First-principles data

| crystal | case | theory | remark | result |
|---|---|---|---|---|
| a-SiO<sub>2</sub>, surface OH number density = 4.1 per nm² | etch step (*O)3Si(OH) + HF(g) + HF(g) → (*O)3SiF + HF(g) + H2O(g) (HF replacing OH, with a second HF as the proton's relay), at a site where one Si atom starts bonded to O at 1.60, O at 1.63, O at 1.64, O at 1.64 Å, 1.45 nm² cell | r2SCAN+rVV10 | one patch of a glass that a learned potential made; one site of one small amorphous model; the surface is metastable, as it has a lower form | zero-point correction to the activation barrier (from the adsorbed state) -0.04 eV; zero-point correction to the transition-state energy (relative to the separated reactants) 0.13 eV; zero-point correction to the co-adsorption energy of both molecules before reaction 0.18 eV; zero-point correction to the reaction energy (from the separated reactants to the separated products) 0.02 eV |
| 2×1-reconstructed clean Si(001) | reaction Si2H6(g) → Si2H5* + H* (dissociative adsorption) at neighbouring atoms of two dimers in one row (bare Si and bare Si), 2.36 nm² cell | r2SCAN+rVV10 | - | zero-point correction to the activation barrier (from the adsorbed state) -0.04 eV; zero-point correction to the transition-state energy (relative to the separated reactants) -0.01 eV; zero-point correction to the adsorption energy before reaction 0.02 eV; zero-point correction to the reaction energy (from the separated reactants to the product) 0.03 eV |